We ran DFT-LDA on GaAlBAs3 in P3m1 (+2% biaxial strain in the (11-20) plane) and found that its energy difference ΔE with respect to the unstrained lattice is 9.206 meV atom⁻¹ and its mean in-plane stress (negative in compression) is 3.669 GPa.

When delafossite silver indium oxide ((0001) in-plane biaxial strain of -0.5%) is calculated with GGA-PBE, the energy difference ΔE with respect to the unstrained lattice is 0.553 meV atom⁻¹ and the mean in-plane stress (negative in compression) is -0.922 GPa.

We ran GGA-PBEsol on wurtzite ZnO in P63mc (+1% biaxial strain in the (0001) plane, other dimensions held) and found that its energy difference ΔE with respect to the unstrained lattice is 1.435 meV atom⁻¹ and its mean in-plane stress (negative in compression) is 3.193 GPa.

When tetragonal silicon disulfide ((001) in-plane biaxial strain of -1.5%) is calculated with PET-OMat-S (machine-learned potential), the energy difference ΔE with respect to the unstrained lattice is 0.733 meV atom⁻¹ and the mean in-plane stress (negative in compression) is -0.325 GPa.